DFT results

Within LDA, CoPdAs (Pnma, No. 62) is found to have a density of states within about 0.4 eV of the Fermi level of 0.504 states/eV per atom, a shear modulus (Hill average) of 65.97 GPa, a Young's modulus (Hill average) of 179.3 GPa, an energy relative to the P4/nmm structure of 30.80 meV/atom, a Poisson's ratio (Hill average) of 0.359 and a longitudinal speed of sound in a polycrystal of 5.381 km/s.
Within PBEsol, CsMnCl3 (Pm-3m) (+1.5% biaxial strain in the (001) plane) is found to have a net moment of 0.0 μB/atom.